Simulation summary

the gas-phase dissociative electron attachment e⁻ + SbPhCl2 → SbPhCl + Cl⁻ was studied in ωB97M-V//ωB97X-D3(BJ) (remark: not checked against measurements), where its minimum energy thermochemically required for the reaction at 0 K equals -0.22 eV.
the Ni + Pt system (two neutral atoms in free space) (most stable electronic state found within the spin-unrestricted approach) was studied in scalar-relativistic Hartree-Fock (remark: unlike r2SCAN's), where its net number of unpaired electrons at 1.5 Å equals 4.
The reaction O-H* + Ru(dmbd)(CO)3 → O-Ru(CO)3(dmbd·H)* (Ru(dmbd)(CO)3 = tricarbonyl(2,3-dimethylbutadiene)ruthenium) on amorphous MoO3, OH coverage 4.1 nm⁻² (native MoOx model) (10 Pa gas pressure, 1.46 nm² cell) was studied in transition-state theory on optB88-vdW//r²SCAN+rVV10 (remark: r2SCAN+rVV10 missed its lab check on sticking probabilities; a lower path may exist; a structure isn't fully relaxed; one patch of a glass that a learned potential made; the path was followed in a higher electronic state), where its log10 of the backward rate constant (s⁻¹) at 250 °C equals 5.5.
Within r2SCAN meta-GGA, amorphous In-Ga-Sn-Zn oxide (In:Ga:Sn:Zn = 2:1:1:2) (remark: a learned potential made the glass; not checked against measurements) is found to have a fraction of In atoms with coordination number 4 of 2 %, a fraction of In atoms with coordination number 5 of 34 %, a fraction of In atoms with coordination number 6 of 58 % and a fraction of In atoms with coordination number 7 of 6 %.
the gas-phase proton-transfer reaction TiI4 + HCl → TiClI3 + HI was studied in ωB97M-V//ωB97X-D3(BJ) (remark: this method missed its lab check on activation energies), where its ΔH‡(298 K) relative to separated reactants on the singlet surface equals 59.5 kJ mol⁻¹.
Within PBE0-D3(BJ)/SMD//B3LYP-D4, the wet-etch step in which aqueous H3O⁺ hydrolyzes the Si-C bond of a Si(OH)3-C(SiH3)3 cluster representing SiC or SiCO (plus 3 explicit H2O, etchant conc. 1 M, proceeding directly with no adduct on a path other than the lowest found) (remark: this method missed its lab check; probably too high, as the hydronium must stay beside the bond) is found to have a Gibbs free energy barrier at 25 °C (largest rise from the reactants or any preceding minimum) of 172.9 kJ mol⁻¹.
Within ωB97M-V without VV10//ωB97X-D3(BJ), gaseous LuI (name: lutetium monoiodide) (remark: not checked against measurements) is found to have an orientationally averaged static electronic polarizability of 18.4 Å3.
Within harmonic transition-state theory on RPBE//rev-vdW-DF2, the reaction CH2NH* → CHNH* + H* on Si-terminated C49-TiSi2(021) (axes a < c < b) (remark: the surface itself rearranges) is found to have a log10 of the forward rate constant in s⁻¹ at 200 °C of 4.9, a log10 of the forward rate constant in s⁻¹ at 300 °C of 6.3 and a log10 of the forward rate constant in s⁻¹ at 400 °C of 7.4.
Within binary-encounter-Bethe (BEB) theory on Hartree-Fock orbitals with an ωB97M-V threshold, gaseous Ni(CO)2(CNMe) (name: dicarbonyl(methyl isocyanide)nickel) (remark: not checked against measurements; its ionization threshold is unsure; Hartree-Fock's electronic state may differ from DFT's) is found to have a σ_ion (total, electron impact, 50 eV) of 12.0 Å², a σ_ion (total, electron impact, 70 eV) of 13.7 Å², a σ_ion (total, electron impact, 100 eV) of 14.2 Å², a σ_ion (total, electron impact, 200 eV) of 12.6 Å², a σ_ion (total, electron impact, 500 eV) of 8.24 Å² and a σ_ion (total, electron impact, 1000 eV) of 5.25 Å².
Within LAK on r²SCAN geometries, a Zn atom (bonded to 4 O; 3.90 Å from the defect) at an O vacancy (charge 0; the missing O was bonded to 3 In and 1 Ga; nearest metals Ga at 1.6 Å, In at 1.9 Å, In at 2.4 Å, In at 2.4 Å and Ga at 3.5 Å) in amorphous In-Ga-Zn oxide (In:Ga:Zn = 2:1:2) (remark: such values missed their lab check; a learned potential made the glass) is found to have a nuclear quadrupole coupling constant C_Q of ⁶⁷Zn of -27.9 MHz.
The nitrogen-vacancy pair (NO–VO) in m-hafnium dioxide (charge +1, on the O site with 3 Hf at 2.04 to 2.14 Å and the O site with 4 Hf at 2.14 to 2.25 Å, atom: Hf with 5 O at 2.05 to 2.25 Å and 1 N at 2.07 Å, 2.1 Å from the defect) was studied in PBEsol ΔSCF on r²SCAN geometries (remark: such values missed their lab check, which had only other elements; the frozen core may make Hf's shifts 10 to 20% too large), where its change in hafnium 4f binding energy from its perfect-crystal value equals -0.15 eV.
Within rev-vdW-DF2, the band of the O-H stretch of OH bonded to two Al (the higher in wavenumber of 2 such; 2 modes per cell) at the reacting site before the step O-H* + Hf(MeCp)2Me(OMe) → O-Hf(MeCp)2(OMe)* + CH4 on hydroxylated alpha-Al2O3 (0001) carrying 15.3 × 10¹⁴ bridging OH/cm² (1.4 nm² per periodic cell) (remark: not checked against measurements) is found to have an integrated IR absorption intensity per cell, polarised along the surface normal of 20 km/mol.